At the harmonic transition-state theory on optB88-vdW//rev-vdW-DF2 level, CHCHC* + O* → CCHC* + OH* on Ru(0001) (remark: the same calculation in rev-vdW-DF2 missed its lab check on barriers) shows a 200 °C forward rate constant per site at unit coverages, log10(k/s⁻¹) of -4.6, a 300 °C forward rate constant per site at unit coverages, log10(k/s⁻¹) of -1.5, a 400 °C forward rate constant per site at unit coverages, log10(k/s⁻¹) of 0.7 and a common logarithm of the rate constant of the back reaction in s⁻¹ per site, at 300 °C and unit coverages of 5.5.
According to harmonic transition-state theory on RPBE//rev-vdW-DF2, the CH3N(CH3)CH2CHCH2* fragmentation step giving N(CH3)2* + CH2CHCH2* on a θ-CuAl2(001) slab terminated by Al has a log10 k_fwd (s⁻¹) at 200 °C of 6.0, a log10 k_fwd (s⁻¹) at 300 °C of 7.4, a log10 k_fwd (s⁻¹) at 400 °C of 8.4, a common logarithm of the rate constant of the back reaction in s⁻¹ per site, at 300 °C and unit coverages of 0.5 and a log10 of the reaction probability per gas-surface collision at 300 °C of -6.0.
According to harmonic transition-state theory on r²SCAN+rVV10//rev-vdW-DF2, CH3C(CH)NCH(a) → CH2C(CH)NCH(a) + H(a) on the Si-terminated (111) face of CoSi2 (remark: the same calculation in rev-vdW-DF2 missed its lab check on barriers) has a log10 k_fwd (s⁻¹) at 200 °C of 4.9, a log10 k_fwd (s⁻¹) at 300 °C of 6.2, a log10 k_fwd (s⁻¹) at 400 °C of 7.2 and a common logarithm of the rate constant of the back reaction in s⁻¹ per site, at 300 °C and unit coverages of 8.0.
According to harmonic transition-state theory on r²SCAN+rVV10//rev-vdW-DF2, the Langmuir–Hinshelwood step TaCl4(ad) + Al(CH3CH(CH2)CH3)3Cl(ad) → Ta(CH3CH(CH2)CH3)Cl4(ad) + Al(CH3CH(CH2)CH3)2Cl(ad) on Al-terminated Al3Ta(110) (remark: the same calculation in rev-vdW-DF2 missed its lab check on barriers; the program warned about an electronic state; the surface itself rearranges) has a 200 °C forward rate constant per site at unit coverages, log10(k/s⁻¹) of -12.9, a 300 °C forward rate constant per site at unit coverages, log10(k/s⁻¹) of -8.6 and a 400 °C forward rate constant per site at unit coverages, log10(k/s⁻¹) of -5.6.
At the harmonic transition-state theory on r²SCAN+rVV10//rev-vdW-DF2 level, the reaction Ir(PF3)* → Ir* + PF3* on Al/Ir-terminated IrAl(110) (remark: the same calculation in rev-vdW-DF2 missed its lab check on barriers; no saddle, as the path falls straight to the products) shows a log10 k_fwd (s⁻¹) at 200 °C of 0.0, a log10 k_fwd (s⁻¹) at 300 °C of 2.2, a log10 k_fwd (s⁻¹) at 400 °C of 3.6 and a common logarithm of the rate constant of the back reaction in s⁻¹ per site, at 300 °C and unit coverages of 2.0.
At the harmonic transition-state theory on rev-vdW-DF2 level, the transformation of surface-bound Mo(NH2)Br3 into surface-bound Mo(HBr)(NH)Br2 on the Mo/N-terminated (001) facet of β-phase Mo2N (remark: this method missed its lab check on barriers) shows a log10 k_fwd (s⁻¹) at 200 °C of -15.0, a log10 k_fwd (s⁻¹) at 300 °C of -9.9, a log10 k_fwd (s⁻¹) at 400 °C of -6.4 and a lg(k_rev/s⁻¹) at 300 °C of 8.4.
According to harmonic transition-state theory on optB88-vdW//rev-vdW-DF2, the surface reaction PH3_ads → PH2_ads + H_ads on single-crystal Rh(211) (remark: the same calculation in rev-vdW-DF2 missed its lab check on barriers; the saddle is mainly another motion than the bond's breaking) has a log10 k_fwd (s⁻¹) at 200 °C of 10.4, a log10 k_fwd (s⁻¹) at 300 °C of 10.7, a log10 k_fwd (s⁻¹) at 400 °C of 11.0, a common logarithm of the rate constant of the back reaction in s⁻¹ per site, at 300 °C and unit coverages of 3.1 and a log10 of the reaction probability per gas-surface collision at 300 °C of 0.0.
At the harmonic transition-state theory on optB88-vdW//rev-vdW-DF2 level, the reaction Ti(CH3CH(CH3)O)2(NH3)* → Ti(CH3CH(CH3)OH)(CH3CH(CH3)O)(NH2)* on N/Ti-terminated TiN(100) (remark: the same calculation in rev-vdW-DF2 missed its lab check on barriers) shows a log10 k_fwd (s⁻¹) at 200 °C of 1.6, a log10 k_fwd (s⁻¹) at 300 °C of 3.4, a log10 k_fwd (s⁻¹) at 400 °C of 4.8 and a lg(k_rev/s⁻¹) at 300 °C of 11.1.
According to harmonic transition-state theory on optB88-vdW//rev-vdW-DF2, CCHO* + O* → CCO* + OH* on Ir(211) (remark: the same calculation in rev-vdW-DF2 missed its lab check on barriers) has a 200 °C forward rate constant per site at unit coverages, log10(k/s⁻¹) of -1.8, a 300 °C forward rate constant per site at unit coverages, log10(k/s⁻¹) of 0.9, a 400 °C forward rate constant per site at unit coverages, log10(k/s⁻¹) of 2.8 and a common logarithm of the rate constant of the back reaction in s⁻¹ per site, at 300 °C and unit coverages of 1.0.
At the harmonic transition-state theory on optB88-vdW//rev-vdW-DF2 level, the Langmuir–Hinshelwood step MoF6* + BH2* → MoF5* + BH2F* on Mo(110) (remark: the same calculation in rev-vdW-DF2 missed its lab check on barriers; an adsorbed state has a lower form, perhaps behind a barrier; the path may rise further; a lower minimum lies just before the saddle; only an estimate, as no saddle converged; further bonds break past the saddle) shows a 200 °C forward rate constant per site at unit coverages, log10(k/s⁻¹) of 11.4, a 300 °C forward rate constant per site at unit coverages, log10(k/s⁻¹) of 11.7 and a 400 °C forward rate constant per site at unit coverages, log10(k/s⁻¹) of 11.8.
At the harmonic transition-state theory on rev-vdW-DF2 level, the formation of CHNH* and H* from adsorbed CHNH2 on (010)-oriented ScSi with Sc/Si surface termination (Miller indices for c < a < b) (remark: this method missed its lab check on barriers) shows a log10 k_fwd (s⁻¹) at 200 °C of 7.3, a log10 k_fwd (s⁻¹) at 300 °C of 8.4, a log10 k_fwd (s⁻¹) at 400 °C of 9.2 and a common logarithm of the rate constant of the back reaction in s⁻¹ per site, at 300 °C and unit coverages of 0.2.
According to harmonic transition-state theory on optB88-vdW//rev-vdW-DF2, the Langmuir–Hinshelwood step WOCl4* + BH2* → WOCl3* + BH2Cl* on W(110) (remark: the same calculation in rev-vdW-DF2 missed its lab check on barriers; only an estimate, as no saddle converged; further bonds break past the saddle) has a 200 °C forward rate constant per site at unit coverages, log10(k/s⁻¹) of 7.9, a 300 °C forward rate constant per site at unit coverages, log10(k/s⁻¹) of 8.7, a 400 °C forward rate constant per site at unit coverages, log10(k/s⁻¹) of 9.2 and a common logarithm of the rate constant of the back reaction in s⁻¹ per site, at 300 °C and unit coverages of 5.9.